Computed values

[MS1] C15 Cr2Nb: density of states N(E) averaged over approximately E_F ± 0.4 eV = 0.999 states/eV per atom
[hybrid DFT (HSE06)] CuInTe2 [I-42d], Ag substituting for Cu, 1 in 8: substitution energy E_sub = 0.13 eV
[DFT (r2SCAN)] BiIn4Sb3O8 [R-3m, No. 166]: enthalpy of formation = -1.33 eV/atom
[r2SCAN+SOC] lanthanum copper phosphide (LaCu2P2) [I4/mmm, No. 139], (100) face, d_slab = 3.9 Å: E_surf = 1.02 J/m²
[r2SCAN+D3(BJ)] Ga4AlN3P2 [C2], Si substituting for Ga (4-fold site), 1 in 12: substitution energy E_sub = 0.75 eV
[DFT (LDA)] Hf4IrAu intermetallic [P4/mmm, No. 123], (110) face, d_slab = 6.8 Å (remark: doubtful: it includes the strain energy of another functional's geometry): E_surf = 2.36 J/m²
[DFT (PBEsol)] Eu3B2O6 [R-3c], neutral Eu vacancy, 44-atom cell, from the pure elements: formation energy E_f = 0.82 eV
[DFT (PBEsol)] SiC [P3m1, No. 156], ruthenium on the silicon site (site 5 of 5), on 1 of 20 sublattice sites: calculated gap between the highest occupied and lowest unoccupied levels = 0.257 eV
[DFT (r2SCAN)] Al8N4P2SbAs [Pm, No. 6]: average volume per atom = 15.5 Å³ per atom
[DFT (PBEsol)] Co4Pt5Ni intermetallic [P4/mmm, No. 123], (110) face, d_slab = 3.8 Å: density of states N(E) averaged over approximately E_F ± 0.2 eV = 1.532 states/eV per atom, spin polarisation of the electronic states near the Fermi level = -66.61 %, highest spin magnetic moment among all atomic sites = 2.076 Bohr magnetons
[DFT (LDA)] Co2NiAl intermetallic [I-4m2, No. 119], (100) face, d_slab = 3.6 Å: E_surf = 2.67 J/m²
[DFT (PBEsol)] ScRh4Ga3 intermetallic [R-3m, No. 166], (10-10) face, d_slab = 5.0 Å: electron work function = 4.40 eV